| formula | system | functional | remark | result |
|---|---|---|---|---|
| hydrogen at the Σ3 (111) coherent twin boundary with a [1-10] tilt axis in fcc aluminum | interstitial impurity, 7.24 impurity atoms per nm² | LAK + Landauer transport | the same calculation in r2SCAN missed its lab check on pure metals' clean boundaries; the solute hardly binds there; the solute's site lies off the boundary plane; may not be converged | change in specific resistance relative to the clean grain boundary 0.195 fΩ m²; resistance-area product 0.330 fΩ m²; mean electron reflection probability 31.2 %; area-normalized Landauer conductance 0.9446 ×10¹⁵ S/m² |
| monoclinic ZrO<sub>2</sub> | As replacing Zr (As<sub>Zr</sub>), total magnetic moment 0 μB for q = +1 and 1 μB for q = 0 | DFT-r2SCAN | one charge is never the lowest (negative U); the carrier changes its orbital on the way; from an extrapolated curve; such barriers missed their lab check, and real ones can be far lower | classical electron-capture energy barrier from the crossing of the configuration-coordinate curves, initial charge +1 0.01 eV |